An In atom (neighbours O at 2.14, 2.14, 2.19, 2.20 and 2.39 Å; H at 1.78 Å; nearest metal In at 2.97 Å; 1.78 Å from the defect) at interstitial H (charge -1; as H on metal; nearest metals In at 1.8 Å, In at 1.9 Å, In at 2.9 Å, In at 3.0 Å and Ga at 3.7 Å) in amorphous In-Ga oxide (In:Ga = 2:1) was studied in HSE06 on r2SCAN geometries (remark: such values missed their lab check, which had only other elements; a learned potential made the glass; usually not the lowest form at this charge), where its C_Q(¹¹⁵In) equals -92 MHz and its quadrupole asymmetry parameter η equals 0.56.

An In atom (bonded to 6 O; 2.50 Å from the defect) at interstitial H (charge +1; as a hydroxyl; nearest metals Zn at 2.4 Å, In at 2.5 Å, Zn at 2.5 Å, Ga at 2.6 Å and Zn at 2.7 Å) in amorphous In-Ga-Zn oxide (In:Ga:Zn = 3:2:1) was studied in DFT (r2SCAN) (remark: such values missed their lab check, which had only other elements; a learned potential made the glass), where its C_Q(¹¹⁵In) equals -78 MHz and its quadrupole asymmetry parameter η equals 0.53.

An In atom (with a share of the trapped electrons; neighbours O at 2.13, 2.18, 2.22, 2.25 and 2.62 Å; nearest metal Zn at 2.74 Å; 1.96 Å from the defect) at an O vacancy (charge 0; the missing O was bonded to 3 In and 1 Zn; nearest metals Zn at 1.6 Å, In at 2.0 Å, In at 2.0 Å, In at 2.9 Å and In at 3.1 Å) in amorphous In-Zn oxide (In:Zn = 1:1) was studied in HSE06 on r2SCAN geometries (remark: such values missed their lab check, which had only other elements; a learned potential made the glass), where its C_Q(¹¹⁵In) equals 258 MHz and its quadrupole asymmetry parameter η equals 0.67.

An In atom (bonded to 5 O at 2.07 to 2.28 Å) in amorphous In-Ga-Zn oxide (In:Ga:Zn = 1:1:4) (defect-free, quenched sample 6) was studied in r2SCAN with semicore states (remark: such values missed their lab check, which had only other elements; a learned potential made the glass), where its C_Q(¹¹⁵In) equals -293 MHz.

Within HSE06 on r2SCAN geometries, an In atom (bonded to 5 O and 1 H; to 5 O without the defect; 2.24 Å from the defect) at interstitial H (charge -1; as H on metal; nearest metals In at 1.9 Å, Zn at 2.0 Å, In at 2.2 Å, In at 3.2 Å and In at 3.2 Å) in amorphous indium-zinc oxide (1:2 In:Zn) (remark: such values missed their lab check, which had only other elements; a learned potential made the glass; usually not the lowest form at this charge) is found to have a C_Q(¹¹⁵In) of -243 MHz.

An In atom (bonded to 5 O; 3.44 Å from the defect) at interstitial H (charge -1; as a hydroxyl; nearest metals In at 2.6 Å, In at 2.7 Å, In at 2.9 Å, In at 3.2 Å and In at 3.2 Å) in amorphous In<sub>2</sub>O<sub>3</sub> (a-In<sub>2</sub>O<sub>3</sub>) was studied in HSE06 on r2SCAN geometries (remark: such values missed their lab check, which had only other elements; a learned potential made the glass; metals trap two of the electrons, and in HSE06 such forms are almost never as stable as charge +1; includes a lasting rearrangement of the glass), where its C_Q(¹¹⁵In) equals 121 MHz.

An In atom (bonded to 5 O; 2.01 Å from the defect) at an O vacancy with one H 4.0 Å away (charge -1; as H on metal; the missing O was bonded to 4 In; the metals nearest to the vacant site are In at 1.7 Å, In at 1.9 Å, In at 2.0 Å, Zn at 3.7 Å and Ga at 3.8 Å) in amorphous In-Ga-Zn oxide (In:Ga:Zn = 4:1:1) was studied in LAK on r2SCAN geometries (remark: such values missed their lab check, which had only other elements; a learned potential made the glass; metals trap two of the electrons, and in HSE06 such forms are almost never as stable as charge +1), where its C_Q(¹¹⁵In) equals 165 MHz.

An In atom (bonded to 6 O at 2.13 to 2.33 Å) in amorphous In-Zn oxide (In:Zn = 5:1) (defect-free, quenched sample 4) was studied in r2SCAN with semicore states (remark: such values missed their lab check, which had only other elements; a learned potential made the glass), where its C_Q(¹¹⁵In) equals 151 MHz.

An In atom (bonded to 5 O at 2.10 to 2.18 Å) in amorphous indium-gallium oxide (1:2 In:Ga) (defect-free, quenched sample 4) was studied in LAK on r2SCAN geometries (remark: such values missed their lab check, which had only other elements; a learned potential made the glass), where its C_Q(¹¹⁵In) equals 240 MHz.

Within r2SCAN with semicore states, an In atom (bonded to 5 O at 2.02 to 2.26 Å) in non-crystalline In–Ga–Zn oxide with [In]:[Ga]:[Zn] = 5:1:6 (defect-free, quenched sample 7) (remark: such values missed their lab check, which had only other elements; a learned potential made the glass) is found to have a C_Q(¹¹⁵In) of 181 MHz.

Within LAK on r2SCAN geometries, an In atom (bonded to 5 O; to 7 O without the defect; 2.63 Å from the defect) at an O vacancy (charge +2; the missing O was bonded to 2 In, 1 Ga and 1 Zn; nearest metals In at 2.0 Å, Ga at 2.1 Å, In at 2.6 Å, Zn at 2.8 Å and Zn at 3.2 Å) in non-crystalline In–Ga–Zn oxide with [In]:[Ga]:[Zn] = 3:1:2 (remark: such values missed their lab check, which had only other elements; a learned potential made the glass; includes a lasting rearrangement of the glass) is found to have a C_Q(¹¹⁵In) of 283 MHz.

Within DFT (r2SCAN), an In atom (with a share of the trapped electrons; neighbours O at 2.20, 2.22, 2.23 and 2.40 Å; nearest metal In at 2.94 Å; 3.37 Å from the defect) at interstitial H (charge -1; as a hydroxyl; nearest metals In at 2.4 Å, In at 2.7 Å, In at 2.7 Å, In at 3.3 Å and In at 3.4 Å) in amorphous indium-zinc oxide (2:1 In:Zn) (remark: such values missed their lab check, which had only other elements; a learned potential made the glass; it may ionize in a larger cell; metals trap two of the electrons, and in HSE06 such forms are almost never as stable as charge +1) is found to have a C_Q(¹¹⁵In) of 215 MHz and a quadrupole asymmetry parameter η of 0.41.

An In atom (with a share of the trapped electrons; neighbours O at 2.14, 2.15 and 2.26 Å; nearest metal In at 2.85 Å; 2.05 Å from the defect) at an O vacancy (charge 0; the missing O was bonded to 3 In and 1 Zn; nearest metals In at 2.1 Å, In at 2.1 Å, Zn at 2.6 Å, In at 2.9 Å and Zn at 3.7 Å) in non-crystalline In–Ga–Zn oxide with [In]:[Ga]:[Zn] = 10:1:1 was studied in LAK on r2SCAN geometries (remark: such values missed their lab check, which had only other elements; a learned potential made the glass; the sign means little, as η is near 1), where its C_Q(¹¹⁵In) equals 348 MHz and its quadrupole asymmetry parameter η equals 0.95.

Within DFT (r2SCAN), an In atom (bonded to 6 O; 3.66 Å from the defect) at interstitial H (charge -1; as a hydroxyl; nearest metals Ga at 2.5 Å, In at 2.7 Å, In at 2.8 Å, In at 3.0 Å and Ga at 3.0 Å) in amorphous In-Ga-Zn oxide (In:Ga:Zn = 2:3:1) (remark: such values missed their lab check, which had only other elements; a learned potential made the glass; it may ionize in a larger cell; metals trap two of the electrons, and in HSE06 such forms are almost never as stable as charge +1) is found to have a C_Q(¹¹⁵In) of -158 MHz and a quadrupole asymmetry parameter η of 0.02.

Within r2SCAN with semicore states, an In atom (bonded to 5 O at 2.10 to 2.26 Å) in amorphous In-Ga-Zn oxide (In:Ga:Zn = 3:1:1) (defect-free, quenched sample 8) (remark: such values missed their lab check, which had only other elements; a learned potential made the glass) is found to have a C_Q(¹¹⁵In) of -188 MHz.

An In atom (bonded to 6 O; 3.86 Å from the defect) at an O vacancy holding one H (charge -1; as H on metal; the missing O was bonded to 2 In and 2 Zn; nearest metals Zn at 1.8 Å, Zn at 1.9 Å, In at 2.4 Å, In at 3.1 Å and Zn at 3.5 Å) in non-crystalline In–Ga–Zn oxide with [In]:[Ga]:[Zn] = 2:1:3 was studied in LAK on r2SCAN geometries (remark: such values missed their lab check, which had only other elements; a learned potential made the glass; the structure isn't a minimum in HSE06; it may ionize in a larger cell; metals trap two of the electrons, and in HSE06 such forms are almost never as stable as charge +1; the sign means little, as η is near 1), where its C_Q(¹¹⁵In) equals 166 MHz.

Within LAK on r2SCAN geometries, an In atom (bonded to 5 O; 2.97 Å from the defect) at interstitial H (charge +1; as a hydroxyl; nearest metals Ga at 2.5 Å, In at 2.7 Å, In at 3.0 Å, Zn at 3.0 Å and Ga at 3.1 Å) in non-crystalline In–Ga–Zn oxide with [In]:[Ga]:[Zn] = 1:2:1 (remark: such values missed their lab check, which had only other elements; a learned potential made the glass) is found to have a C_Q(¹¹⁵In) of -288 MHz.

Within LAK on r2SCAN geometries, an In atom (neighbours O at 2.04, 2.15, 2.17, 2.21 and 2.27 Å; nearest metal Ga at 2.97 Å; 2.4 Å from the defect) at an O vacancy (charge +2; the missing O was bonded to 2 In and 1 Ga; nearest metals In at 2.3 Å, Ga at 2.3 Å, In at 2.4 Å, Ga at 3.2 Å and In at 3.4 Å) in amorphous indium-gallium oxide (3:1 In:Ga) (remark: such values missed their lab check, which had only other elements; a learned potential made the glass; includes a lasting rearrangement of the glass) is found to have a C_Q(¹¹⁵In) of 341 MHz and a quadrupole asymmetry parameter η of 0.57.

An In atom (bonded to 5 O; 3.17 Å from the defect) at an O vacancy holding one H (charge -1; as H on metal; the missing O was bonded to 3 In and 1 Zn; nearest metals Zn at 1.7 Å, In at 1.9 Å, In at 2.0 Å, In at 2.4 Å and Ga at 3.7 Å) in non-crystalline In–Ga–Zn oxide with [In]:[Ga]:[Zn] = 2:1:1 was studied in DFT (r2SCAN) (remark: such values missed their lab check, which had only other elements; a learned potential made the glass; it may ionize in a larger cell; metals trap two of the electrons, and in HSE06 such forms are almost never as stable as charge +1), where its C_Q(¹¹⁵In) equals -201 MHz and its quadrupole asymmetry parameter η equals 0.38.

Within HSE06 on r2SCAN geometries, an In atom (bonded to 5 O; 2.63 Å from the defect) at an O vacancy (charge +2; the missing O was bonded to 1 In, 1 Ga and 2 Zn; nearest metals Zn at 1.9 Å, Ga at 2.2 Å, In at 2.6 Å, Zn at 2.7 Å and Zn at 3.0 Å) in amorphous InGaZnO<sub>4</sub> with a low mass density of 4.75 g cm⁻³ (remark: such values missed their lab check, which had only other elements; a learned potential made the glass; includes a lasting rearrangement of the glass) is found to have a C_Q(¹¹⁵In) of 252 MHz.

An In atom (bonded to 5 O; 3.20 Å from the defect) at an O vacancy with one H 3.7 Å away (charge -1; as H on metal; the missing O was bonded to 1 In, 1 Ga and 2 Zn; the metals nearest to the vacant site are Zn at 1.6 Å, In at 2.0 Å, In at 2.2 Å, Zn at 2.3 Å and Ga at 3.0 Å) in non-crystalline In–Ga–Zn oxide with [In]:[Ga]:[Zn] = 4:2:3 was studied in HSE06 on r2SCAN geometries (remark: such values missed their lab check, which had only other elements; a learned potential made the glass; it may ionize in a larger cell; metals trap two of the electrons, and in HSE06 such forms are almost never as stable as charge +1), where its C_Q(¹¹⁵In) equals 163 MHz.

Within LAK on r2SCAN geometries, an In atom (bonded to 6 O; to 5 O without the defect; 2.70 Å from the defect) at interstitial H (charge -1; as a hydroxyl; nearest metals Zn at 2.4 Å, Zn at 2.5 Å, In at 2.7 Å, In at 3.0 Å and Zn at 3.1 Å) in amorphous In-Ga-Zn oxide (In:Ga:Zn = 5:1:3) (remark: such values missed their lab check, which had only other elements; a learned potential made the glass; it may ionize in a larger cell; metals trap two of the electrons, and in HSE06 such forms are almost never as stable as charge +1) is found to have a C_Q(¹¹⁵In) of -109 MHz.

Within DFT (r2SCAN), an In atom (bonded to 5 O; 3.29 Å from the defect) at an O vacancy holding two H (charge +2; as one H on metal and a hydroxyl; the missing O was bonded to 1 In and 3 Zn; nearest metals In at 1.9 Å, Zn at 2.2 Å, Zn at 2.2 Å, Zn at 2.3 Å and In at 3.3 Å) in amorphous indium-zinc oxide (1:3 In:Zn) (remark: such values missed their lab check, which had only other elements; a learned potential made the glass) is found to have a C_Q(¹¹⁵In) of 290 MHz and a quadrupole asymmetry parameter η of 0.70.

An In atom (bonded to 5 O and 1 H; to 5 O without the defect; 1.88 Å from the defect) at an O vacancy with one H 2.3 Å away (charge -1; as H on metal; the missing O was bonded to 1 Ga and 3 Zn; the metals nearest to the vacant site are Ga at 1.5 Å, Zn at 1.7 Å, Zn at 1.7 Å, Zn at 2.6 Å and In at 3.4 Å) in non-crystalline In–Ga–Zn oxide with [In]:[Ga]:[Zn] = 1:3:6 was studied in HSE06 on r2SCAN geometries (remark: such values missed their lab check, which had only other elements; a learned potential made the glass; metals trap two of the electrons, and in HSE06 such forms are almost never as stable as charge +1), where its C_Q(¹¹⁵In) equals -105 MHz.